DFT (LDA) gives layered hexagonal (held flat) GaN with Zn on 12.5% of the cation sites and Ge on 12.5% of the cation sites (stress-free, one quasi-random Ga36Zn6Ge6N48 cell) (remark: the same calculation in HSE06 missed its lab check) a computed band gap Eg (counting any defect levels) of 0.8 eV.
DFT (LDA) gives held-flat layered hexagonal Al0.75Sc0.25N with mutually compensating vacancies on the cation (2.08%) and N (2.08%) sublattices (fully relaxed Al35Sc12N47 supercell, one special quasi-random structure) (remark: the same calculation in HSE06 missed its lab check) a computed band gap Eg (counting any defect levels) of 1.3 eV.
HSE06 on r2SCAN+rVV10 geometries predicts that Hf0.5Zr0.5O2:Ho (Pca2₁, 12.5% cation-site substitution, 3.12% of O sites vacant for charge balance) (fully relaxed Hf14Zr14Ho4O62 supercell, one special quasi-random structure) (remark: not checked against measurements; 4f levels left out) has a computed band gap Eg (counting any defect levels) of 5.3 eV.
HSE06 on r2SCAN+rVV10 geometries predicts that a bilayer of GaSe-type Ga2SSe (S-Ga-Ga-Se from the bottom) on HfS2 in AbC BccB stacking (stacking listed bottom to top, anions in uppercase, layers strained to a common in-plane lattice constant) (remark: not checked against measurements) has a computed band gap Eg of 1.7 eV.
DFT (LDA) gives antipolar o-Hf0.5Zr0.5O2 (Pbca) with 12.5% Gd cation substitution compensated by 3.12% vacancies on the O sublattice (εxx = εyy = +2% referred to the polar phase's (111) plane, this phase's own lowest-energy orientation, one SQS realization, Hf14Zr14Gd4O62) (remark: not checked against measurements; 4f levels left out) a computed band gap Eg (counting any defect levels) of 3.7 eV.
HSE06 on r2SCAN+rVV10 geometries gives layered hexagonal (held flat) AlN with Mg on 8.33% of the cation sites and Si on 8.33% of the cation sites (clamped to the wurtzite phase's (0001) plane at +3% biaxial strain, one quasi-random Al40Mg4Si4N48 cell) (remark: this method missed its lab check) a computed band gap Eg (counting any defect levels) of 4.5 eV.
optB86b-vdW gives parallel bilayer GaSe with AbbA BccB stacking (+2% in-plane biaxial strain, sites labeled bottom to top, uppercase for anions and lowercase for cations) (remark: not checked against measurements) a computed band gap Eg of 1.0 eV.
HSE06 on r2SCAN+rVV10 geometries gives BaTiO3 perovskite (2 In_Ti + 1 O vacancy per 8 f.u.) (relaxed to zero stress, lowest-energy configuration sampled, SG P1) (remark: not checked against measurements) a computed band gap Eg of 4.0 eV.
HSE06 on r2SCAN+rVV10 geometries predicts that polar orthorhombic (Pca21) ZrO2 with Tb on 6.25% of the cation sites and compensating vacancies on 1.56% of the O sites (stress-free, one quasi-random Zr30Tb2O63 cell, uniform polarization reversal through the tetragonal structure) (remark: 4f levels left out) has a computed band gap Eg (at the transition state) of 5.3 eV.
DFT-r2SCAN predicts that tetragonal (P42/nmc) Hf0.5Zr0.5O2 with La on 9.38% of the cation sites and V on 9.38% of the cation sites (stress-free, one quasi-random Hf13Zr13La3V3O64 cell) (remark: not checked against measurements; the tetragonal cell is distorted, and is tetragonal only on average) has a computed band gap Eg (counting any defect levels) of 2.6 eV.
HSE06 on r2SCAN+rVV10 geometries predicts that Hf0.5Zr0.5O2:Tb (Pca2₁, 12.5% cation-site substitution, 3.12% of O sites vacant for charge balance) (fully relaxed, one Hf14Zr14Tb4O62 SQS, lowest unconstrained polarization switching pathway found for 32 f.u.) (remark: 4f levels left out) has a computed band gap Eg (at the transition state) of 5.0 eV.
HSE06 on r2SCAN+rVV10 geometries gives zinc blende GaN with Li on 4.17% of the cation sites and Ti on 8.33% of the cation sites (stress-free, one quasi-random Ga42Ti4Li2N48 cell) (remark: this method missed its lab check) a computed band gap Eg (counting any defect levels) of 2.5 eV.
HSE06 on r2SCAN+rVV10 geometries gives Hf0.5Zr0.5O2:Tm (Pca2₁, 12.5% cation-site substitution, 3.12% of O sites vacant for charge balance) (zero stress, single Hf14Zr14Tm4O62 SQS cell, homogeneous polarization switching with polar and spacer layers interchanged) (remark: 4f levels left out) a computed band gap Eg (at the transition state) of 5.3 eV.
G0W0@PBEsol on r2SCAN+rVV10 geometries gives perovskite-type RbNbO3 (Amm2) (remark: not checked against measurements; the perovskite cell is probably only metastable; one mode may be slightly unstable) a computed band gap Eg of 3.9 eV.
DFT (LDA) predicts that layered hexagonal phase of AlN containing calcium at 16.7% and silicon at 16.7% of the cation sites, constrained to stay flat (film constrained in plane to the (0001) net of the wurtzite phase, equibiaxial strain +1%, alloy modeled by one Al32Ca8Si8N48 SQS) (remark: the same calculation in HSE06 missed its lab check) has a computed band gap Eg (counting any defect levels) of 2.6 eV.
HSE06 on r2SCAN+rVV10 geometries predicts that wurtzite Al0.75Sc0.25N co-doped with Ca (4.17% of cation sites) and Hf (4.17% of cation sites) (fully relaxed, one Al32Sc12Hf2Ca2N48 SQS, lowest unconstrained polarization switching pathway found for 48 f.u.) has a computed band gap Eg (at the transition state) of 3.9 eV.
DFT-HSE06 gives monoclinic (P21/c) HfO2 with Eu on 18.8% of the cation sites and compensating vacancies on 4.69% of the O sites (stress-free, one quasi-random Hf26Eu6O61 cell) (remark: not checked against measurements; 4f levels left out) a computed band gap Eg (counting any defect levels) of 5.4 eV.
HSE06 on r2SCAN+rVV10 geometries predicts that an antiparallel bilayer of MgCl2 on GaS in AbbA BaC stacking (sites lettered from the bottom, anions in capitals, strained to a common lattice) (remark: not checked against measurements) has a computed band gap Eg of 3.2 eV.
HSE06 on r2SCAN+rVV10 geometries gives wurtzite GaN with Lu on 33.3% of the cation sites ((0001) film at +3% biaxial strain, one quasi-random Ga32Lu16N48 cell, lowest unconstrained path found for polarization reversal in 48 formula units) a computed band gap Eg (at the transition state) of 2.5 eV.
DFT (LDA) predicts that HfO2:Gd (Pca2₁, 6.25% cation-site substitution, 1.56% of O sites vacant for charge balance) (εxx = εyy = -1% referred to the polar phase's (001) plane, this phase's own lowest-energy orientation, one SQS realization, Hf30Gd2O63) (remark: not checked against measurements; 4f levels left out) has a computed band gap Eg (counting any defect levels) of 3.4 eV.
DD-PBE0 on r2SCAN+rVV10 geometries gives BaTiO3 perovskite (1 Mg_Ti + 1 O vacancy per 8 f.u.) (most stable configuration found, cell and ions fully relaxed, Cm symmetry) (remark: not checked against measurements) a computed band gap Eg of 3.5 eV.
HSE06 on r2SCAN+rVV10 geometries predicts that tetragonal (P42/nmc) Hf0.5Zr0.5O2:Al with Al at a cation-site fraction of 12.5% and compensating V_O at an O-site fraction of 3.12% (εxx = εyy = -2% referred to the polar phase's (001) plane, this phase's own lowest-energy orientation, one SQS realization, Hf14Zr14Al4O62) (remark: not checked against measurements; the tetragonal cell is distorted, and is tetragonal only on average) has a computed band gap Eg (counting any defect levels) of 5.5 eV.